{"formula": "bixbyite O3Y2", "case": "fluorine–zirconium complex (FO–ZrY), charge +1, spin 1/2, on the Y site with 6 O at a mean 2.28 Å, about C1 symmetry, nucleus: Y with 6 O at 2.25 to 2.34 Å, 3.48 Å from the atom with the most spin", "xc": "HSE06", "remark": "hardly checked against measurements for such a metal; the isotropic part lacks core polarization", "isotropic part of the ⁸⁹Y hyperfine tensor [MHz]": -7.36, "A_dip(⁸⁹Y) (A∥ = A_iso + 2A_dip) [MHz]": -0.31}